First-principles data

[r2SCAN + harmonic transition-state theory] additional Cl atom in a-WN, over-barrier hopping only, averaged over simulation cells (remark: not checked against measurements; a most stable site has a host atom moved to another place, and a lower one may have been missed; the glass itself settled at a site, which makes this unsure; leaves out a cell with no converged saddle; for H in metallic glasses such barriers are mostly above the measured ones; a learned potential made the glass; may be off by several orders of magnitude): log10 of the diffusion coefficient in m²/s at 25 °C = -86.7, log10 of the diffusion coefficient in m²/s at 100 °C = -70.6, log10 of the diffusion coefficient in m²/s at 400 °C = -42.1
[PBEsol + harmonic transition-state theory on rescaled RPBE geometries and vibrations] Co (space group P63/mmc), B migration by the interstitial mechanism, ferromagnetic, in the fastest direction, within the (001) plane (remark: the same calculation in RPBE missed its lab check on diffusivities): log10 of the diffusion coefficient in m²/s at 100 °C = -19.1, log10 of the diffusion coefficient in m²/s at 400 °C = -13.1, log10 of the diffusion coefficient in m²/s at 800 °C = -10.4, apparent activation energy of the diffusion coefficient at 400 °C = 0.99 eV, log₁₀[D₀/(m² s⁻¹)] at 400 °C = -5.7
[PBEsol + harmonic transition-state theory on rescaled r2SCAN geometries and vibrations] Ru (space group P63/mmc), H migration by the interstitial mechanism, no tunneling, in the slowest direction, within the (001) plane (remark: the same calculation in r2SCAN missed its lab check on activation energies): log10 of the diffusion coefficient in m²/s at 100 °C = -16.9, log10 of the diffusion coefficient in m²/s at 400 °C = -12.1, log10 of the diffusion coefficient in m²/s at 800 °C = -9.8, apparent activation energy of the diffusion coefficient at 400 °C = 0.80 eV, log₁₀[D₀/(m² s⁻¹)] at 400 °C = -6.0
[RPBE + harmonic transition-state theory on rescaled r2SCAN geometries and vibrations] MoN (space group Pnma), H migration by the interstitial mechanism, no tunneling, in the slowest direction, along [100] (remark: not checked against measurements; most of the impurity would be trapped at vacancies, so a measured diffusivity would be lower): log10 of the diffusion coefficient in m²/s at 100 °C = -16.9, log10 of the diffusion coefficient in m²/s at 400 °C = -12.1, log10 of the diffusion coefficient in m²/s at 800 °C = -9.9, apparent activation energy of the diffusion coefficient at 400 °C = 0.80 eV, log₁₀[D₀/(m² s⁻¹)] at 400 °C = -6.1